Computed values

compound  symmetry  lab value  theory  result
tetragonal Mo<sub>5</sub>Si<sub>3</sub>  I4/mcm  resistivity = 45.9 μΩ cm (tetragonal T1)  DFT (r2SCAN)  resistivity at 300 K (a) 42 μΩ cm; resistivity at 300 K (c) 50 μΩ cm
ε-HfH2  I4/mmm  -  DFT (r2SCAN)  resistivity at 300 K (a) 14 μΩ cm; resistivity at 300 K (c) 14 μΩ cm
orthorhombic TaW  Cmmm  -  DFT (r2SCAN)  resistivity at 300 K (a) 7.7 μΩ cm; resistivity at 300 K (b) 7.5 μΩ cm; resistivity at 300 K (c) 7.5 μΩ cm
rhombohedral LaY<sub>2</sub>Cu<sub>2</sub>Al<sub>7</sub>  R-3m  -  DFT (r2SCAN)  resistivity at 300 K (a) 22 μΩ cm; resistivity at 300 K (c) 29 μΩ cm
Pd3B  Pnma  resistivity = 10 μΩ cm (293 K)  DFT (r2SCAN)  resistivity at 300 K (a) 23 μΩ cm; resistivity at 300 K (b) 13 μΩ cm; resistivity at 300 K (c) 12 μΩ cm
tetragonal PdPt<sub>2</sub>Zn<sub>3</sub>  P4/mmm  -  PBEsol + SOC  resistivity at 300 K (a) 4.4 μΩ cm; resistivity at 300 K (c) 3.1 μΩ cm
tetragonal MgTa<sub>3</sub>Ru<sub>4</sub>  I4/mmm  -  DFT (r2SCAN)  resistivity at 300 K (a) 40 μΩ cm; resistivity at 300 K (c) 77 μΩ cm
BaAu  Pnma  -  PBEsol + SOC  resistivity at 300 K (a) 78 μΩ cm; resistivity at 300 K (b) 46 μΩ cm; resistivity at 300 K (c) 62 μΩ cm
orthorhombic YAlSi  Cmcm  -  DFT (r2SCAN)  resistivity at 300 K (a) 11 μΩ cm; resistivity at 300 K (b) 30 μΩ cm; resistivity at 300 K (c) 14 μΩ cm
W2CoB2  Immm  -  PBEsol + SOC  resistivity at 300 K (a) 20 μΩ cm; resistivity at 300 K (b) 16 μΩ cm; resistivity at 300 K (c) 26 μΩ cm
Ta4NbW  P4/mmm  -  DFT (r2SCAN)  resistivity at 300 K (a) 13 μΩ cm; resistivity at 300 K (c) 26 μΩ cm
LuAlSi  Cmcm  -  DFT (r2SCAN)  resistivity at 300 K (a) 10 μΩ cm; resistivity at 300 K (b) 26 μΩ cm; resistivity at 300 K (c) 14 μΩ cm
ZrNiAl-type ErPdAl  -  -  DFT (r2SCAN)  resistivity at 300 K (a) 43 μΩ cm; resistivity at 300 K (c) 19 μΩ cm
hexagonal BaPt  P6<sub>3</sub>/mmc  -  DFT (r2SCAN)  resistivity at 300 K (a) 29 μΩ cm; resistivity at 300 K (c) 26 μΩ cm
Zr3C  R-3m  -  DFT (r2SCAN)  resistivity at 300 K (a) 62 μΩ cm; resistivity at 300 K (c) 52 μΩ cm
Nb<sub>2</sub>InC MAX phase  -  -  DFT (r2SCAN)  resistivity at 300 K (a) 20 μΩ cm; resistivity at 300 K (c) 41 μΩ cm